First-principles data

Formula	Space group	Theory	Result
LiAgNp2O2Te2	P-4m2	r2SCAN meta-GGA	electrons per atom (filled shells, O 2p) 4.7; band centre from the valence band top (filled shells, O 2p) -4.88 eV; electrons per atom (filled shells, Te 5s) 1.7; band centre from the valence band top (filled shells, Te 5s) -11.66 eV; electrons per atom (filled shells, Te 5p) 4.8; band centre from the valence band top (filled shells, Te 5p) -3.07 eV
Ca$_5$Al$_2$Bi$_6$	Pbam	r2SCAN+rVV10	electrons per atom (filled shells, Al 3p) 2.1; electrons per atom (filled shells, Bi 6s) 1.8; band centre from the Fermi level (filled shells, Bi 6s) -10.69 eV; electrons per atom (filled shells, Bi 6p) 4.2; band centre from the Fermi level (filled shells, Bi 6p) -2.04 eV
Rb$_2$PbZnO$_4$	I$\bar{4}$	r2SCAN meta-GGA	electrons per atom (filled shells, Rb 4p) 6.0; band centre from the valence band top (filled shells, Rb 4p) -9.73 eV; electrons per atom (filled shells, Pb 6s) 1.0; band centre from the valence band top (filled shells, Pb 6s) -6.91 eV; electrons per atom (filled shells, Pb 6p) 1.0; band centre from the valence band top (filled shells, Pb 6p) -2.86 eV
Ag$_7$ZnGa$_2$Sn$_2$	Cmmm	r2SCAN meta-GGA	electrons per atom (filled shells, Ga 4p) 2.3; band centre from the Fermi level (filled shells, Ga 4p) -3.57 eV; electrons per atom (filled shells, Sn 5s) 1.5; band centre from the Fermi level (filled shells, Sn 5s) -7.23 eV; electrons per atom (filled shells, Sn 5p) 2.8; band centre from the Fermi level (filled shells, Sn 5p) -3.44 eV
KNaTcBr6	P-31c	r2SCAN+rVV10	electrons per atom (filled shells, K 3p) 6.0; band centre from the valence band top (filled shells, K 3p) -12.05 eV; electrons per atom (filled shells, Tc 4d) 5.3; band centre from the valence band top (filled shells, Tc 4d) -2.59 eV; electrons per atom (filled shells, Br 4p) 5.4; band centre from the valence band top (filled shells, Br 4p) -1.49 eV
Fr$_2$LiSbAt$_6$	Fm$\bar{3}$m	r2SCAN+rVV10	electrons per atom (filled shells, Sb 5s) 2.0; band centre from the valence band top (filled shells, Sb 5s) -8.29 eV; electrons per atom (filled shells, Sb 5p) 2.5; band centre from the valence band top (filled shells, Sb 5p) -3.50 eV; electrons per atom (filled shells, At 6p) 5.4; band centre from the valence band top (filled shells, At 6p) -1.34 eV
FeAt$_2$	Ibam	r2SCAN+rVV10	electrons per atom (filled shells, Fe 3d) 6.5; band centre from the valence band top (filled shells, Fe 3d) -3.18 eV; electrons per atom (filled shells, At 6p) 5.3; band centre from the valence band top (filled shells, At 6p) -2.54 eV
YAg$_5$Al$_2$	Immm	r2SCAN meta-GGA	electrons per atom (filled shells, Y 4d) 2.1; band centre from the Fermi level (filled shells, Y 4d) -1.98 eV; electrons per atom (filled shells, Ag 4d) 9.8; band centre from the Fermi level (filled shells, Ag 4d) -5.23 eV; electrons per atom (filled shells, Al 3p) 2.6; band centre from the Fermi level (filled shells, Al 3p) -2.97 eV